Computed values

PtRhMg4Si2 (P-6m2) was studied in r2SCAN, where its field gradient Vzz (Pt) equals 16.6 ×10²¹ V/m² and its field gradient's asymmetry (Pt) equals 0.00. KMgHgCl5 (C2/c) was studied in r²SCAN+rVV10, where its field gradient Vzz (Hg) equals 12.2 ×10²¹ V/m², its field gradient's asymmetry (Hg) equals 0.66, its quadrupole coupling size (Hg) equals 114 MHz and its highest NQR line (Hg) equals 61.2 MHz. Within r2SCAN, NiAu (P4/nmm) is found to have a quadrupole coupling size (Au) of 30.8 MHz and a highest NQR line (Au) of 15.4 MHz. Within r2SCAN, gold-197 Mössbauer spectra of AuRhSr2 (P2_1/m) is found to have a quadrupole splitting (Au) of 2.61 mm/s, a field gradient Vzz (Au) of 22.5 ×10²¹ V/m² and a field gradient's asymmetry (Au) of 0.77. Within r²SCAN+U, NiHgSrF6 (P-31c) is found to have a quadrupole coupling size (Hg) of 115 MHz, a highest NQR line (Hg) of 57.5 MHz, a field gradient Vzz (Ni) of -0.019 ×10²¹ V/m², a quadrupole coupling size (Ni) of 0.075 MHz and a highest NQR line (Ni) of 0.037 MHz. NbGaSr2O6 (I4/m) (at a temperature of 300 K) was studied in r2SCAN, where its four phonon percent of heat carrying phonons scattering equals 14 and its tunnelling percent of conductivity equals 20. RhNaKO3 (C2/m) was studied in HSE06, where its computed band gap equals 1.0 eV. Within r²SCAN + SOC, ZnBa2SbP (P2_1/m) (remark: The undoped crystal's own electrons and holes change the coefficient by 10 μV/K or more up to 10¹⁸ per cm³ at 600 K and up to 10¹⁹ at 900 K, and the second set's often at heavier doping and lower temperature too. Those values hang on the gap, and on giving electrons and holes the same relaxation time. r2SCAN usually makes a gap too narrow. HSE06 gives these bands a gap of 0.92 eV) is found to have a undoped conductivity over relaxation time (best conducting, 300 K) of 3e-05 ×10¹⁸ per Ω m s and a undoped conductivity over relaxation time (second, 300 K) of 8.3e-06 ×10¹⁸ per Ω m s. Within r2SCAN, iridium-193 Mössbauer spectra of AlZnIr2Fe2Hf2 (P-4m2) is found to have a quadrupole splitting (Ir) of 0.51 mm/s, a field gradient Vzz (Ir) of 3.25 ×10²¹ V/m² and a field gradient's asymmetry (Ir) of 0.38. TaNiPdPt (I-4m2) was studied in r2SCAN, where its field gradient Vzz (Pt) equals -1.27 ×10²¹ V/m² and its field gradient's asymmetry (Pt) equals 0.00. Within r2SCAN, Ni2IrGe (P4/mmm) is found to have a quadrupole coupling size (Ir) of 471 MHz and a highest NQR line (Ir) of 236 MHz. Within r²SCAN with HSE06 band edges, Ni on Ca's site in Ca4NiO6 (R-3c) (site 6a at 0 0 0.25) (remark: further charges may be stable) is found to have a zero phonon line (electron capture at charge +1) of 1.66 eV, a relaxation energy (electron capture at charge +1) of 1.11 eV, a mean phonon energy (electron capture at charge +1) of 40 meV, a lower bound on the Huang Rhys factor (electron capture at charge +1) of 27.6 and a classical barrier to nonradiative capture (electron capture at charge +1) of 0.07 eV. Within r²SCAN+U, TiFeSr2O6 (P4/mmm) is found to have an energy above hull of 8 meV/atom. Cd on N's site in CdCN2 (R-3m) (in equilibrium with the phases into which the crystal would decompose) was studied in r²SCAN with HSE06 band edges (remark: further charges may be stable), where its formation energy with Fermi level at valence band top (charge +3) equals 0.59 eV and its formation energy with Fermi level at valence band top (charge +2) equals 1.76 eV. marcasite iron ditelluride was studied in HSE06 + SOC, where its undoped Seebeck coefficient with scattering by density of states (600 K) equals 904 μV/K and its undoped Seebeck coefficient with scattering by density of states (900 K) equals 610 μV/K. Within r2SCAN, Ir2Ba3Si4 (C2/m) is found to have a field gradient Vzz (Ir) of -30.9 ×10²¹ V/m², a field gradient's asymmetry (Ir) of 0.73, a quadrupole coupling size (Ir) of 610 MHz and a highest NQR line (Ir) of 331 MHz. A vanadium substitutional on zirconium in cubic barium zirconium oxide (Pm-3m) (under the most favorable growth conditions for the defect) was studied in r²SCAN with HSE06 band edges, where its formation energy with Fermi level at valence band top (charge +1) equals -1.79 eV, its formation energy with Fermi level at valence band top (charge 0) equals 0.77 eV, its formation energy with Fermi level at valence band top (charge -1) equals 3.84 eV and its formation energy with Fermi level at valence band top (charge -2) equals 7.75 eV. Within r2SCAN, Ga2P3O9F3 (P6_3/m) (at a temperature of 300 K) is found to have a lattice thermal conductivity (a) of 1.4 W/(m K), a lattice thermal conductivity (b) of 1.4 W/(m K) and a lattice thermal conductivity (c) of 3.3 W/(m K). Sr6P3N (R-3) was studied in r²SCAN + SOC (remark: The undoped crystal's own electrons and holes change the coefficient by 10 μV/K or more up to 10¹⁸ per cm³ at 900 K, and the second set's often at heavier doping and lower temperature too. Those values hang on the gap, and on giving electrons and holes the same relaxation time. r2SCAN usually makes a gap too narrow; The holes are so heavy that they may hop rather than move in bands, which the calculation assumes), where its undoped Seebeck coefficient with scattering by density of states (600 K) equals -934 μV/K. MnCo2Ge (P4/mmm) was studied in r²SCAN + SOC, where its orbital moments (spins along c, Co) equals 0.022 μB, its orbital moments (spins along c, Mn) equals 0.016 μB, its orbital moments (spins along a, Co) equals 0.024 μB and its orbital moments (spins along a, Mn) equals 0.017 μB. Within revPBE, bcc elemental rubidium (remark: from a calculation that gave no moduli) is found to have an elastic constant C11 of 2.7 GPa, an elastic constant C12 of 2.3 GPa, an elastic constant C13 of 2.3 GPa, an elastic constant C33 of 2.7 GPa, an elastic constant C44 of 1.8 GPa and an elastic constant C66 of 1.8 GPa. Experimentally, it has a C11 of 2.96 GPa (cubic, single crystal, 170 K), a C12 of 2.5 GPa (cubic, single crystal, 170 K) and a C44 of 1.7 GPa (bcc, 298 K). Within r²SCAN+rVV10, the ML BiOCl/Ag(100) interface is found to have a change of vacuum level on adding the sheet of 0.018 eV. Within r²SCAN+U, cobalt(II) metaphosphate (C2/c) (at a temperature of 300 K) is found to have a four phonon percent of heat carrying phonons scattering of 20 and a tunnelling percent of conductivity of 19. potassium tetrafluoroferrate(III) (Cmcm) was studied in r²SCAN + SOC, where its magnetic anisotropy constant equals 0.050 MJ/m³ and its magnetic anisotropy energy equals 0.028 meV per magnetic atom. Within r2SCAN, Ir3Ca2O9 (Im-3) is found to have a quadrupole coupling size (Ir) of 271 MHz and a highest NQR line (Ir) of 138 MHz. Within r2SCAN, CuAuAl (I4mm) is found to have a field gradient Vzz (Au) of -23.0 ×10²¹ V/m² and a field gradient's asymmetry (Au) of 0.00. Within r²SCAN + SOC, MnSr3Si2O8 (P-3m1) is found to have a magnetic anisotropy constant of 0.0085 MJ/m³ and a magnetic anisotropy energy of 0.0098 meV per magnetic atom. Within r2SCAN, hematite (diiron trioxide) is found to have a Neel temperature of 986 K, a mean field temperature of 1240 K, a Curie Weiss temperature of -1200 K, a magnon bandwidth of 142 meV, a fastest magnon speed of 44 km/s and a slowest magnon speed of 36 km/s. Measurements on Fe2O3 (R-3c) find a Néel temperature of 948 K (hematite, natural) and a Curie-Weiss temperature of -2940 K (α, from susceptibility well above the Néel temperature). Within r²SCAN+rVV10, the 197Au Mössbauer spectrum of Cs2AuZnO (P21/m) is found to have a quadrupole splitting (Au) of -3.99 mm/s, a field gradient Vzz (Au) of -34.3 ×10²¹ V/m² and a field gradient's asymmetry (Au) of 0.78. Within r2SCAN, Al2Ir2Co2FeTi (P-4m2) is found to have a field gradient's asymmetry (Co) of 0.45, a highest NQR line (Co) of 0.521 MHz, a field gradient Vzz (Ir) of -5.15 ×10²¹ V/m² and a field gradient's asymmetry (Ir) of 0.97. silver(I) cyanate (P2_1/m) was studied in r²SCAN+rVV10, where its rms displacement along one axis at 0 K (Ag) equals 0.057 Å, its rms displacement along one axis at 0 K (C) equals 0.069 Å, its rms displacement along one axis at 0 K (O) equals 0.085 Å and its rms displacement along one axis at 0 K (N) equals 0.074 Å. RhBa6P (R-3) was studied in r2SCAN, where its states at the Fermi level equals 0.52 per eV per atom.